When the (110) surface plane of SrMgLaIn intermetallic in F-43m (14.0 Å film) is calculated with r2SCAN+rVV10, the workfunction is 3.3 eV. We ran DFT-PBEsol on the (100) surface plane of zirconium copper silicide ZrCu2Si2 in I4/mmm (5.6 Å film) and found that its workfunction is 4.6 eV. We ran hybrid DFT (HSE06) on a thin (11-20)-oriented layer of platinum zinc aluminum silicide Pt2Zn4AlSi (about 10 Å thick (on the ordered crystal's own axes), with Rh for the outermost Pt) and found that its workfunction is 4.7 eV. When the (100) surface plane of cerium titanium germanide CeTiGe in P4/nmm (4.0 Å film) is calculated with GAM (remark: doubtful), the workfunction is 3.0 eV. We ran DFT-PBEsol on a thin (110)-oriented layer of Sc2PtPd intermetallic (about 9 Å thick) and found that its workfunction is 3.7 eV. When a thin (010)-oriented layer of Mn2Ir intermetallic (about 7 Å thick, with Ru for the outermost Ir) is calculated with DFT (r2SCAN) (remark: doubtful), the workfunction is 4.3 eV. When the (101) surface plane of rutile tungsten dioxide (9.4 Å film) is calculated with DFT (r2SCAN), the workfunction is 3.9 eV. Experimentally, WO2 (P21/c) has a work function of 4.95 eV. When the (311) surface plane of copper germanide (Cu3Ge) in Pm-3m (4.4 Å film) is calculated with DFT-PBEsol, the workfunction is 4.6 eV. Measurements on Cu3Ge (Pmmn) find a work function of 4.47 eV (epitaxial film on sapphire, average value, Kelvin probe force microscopy).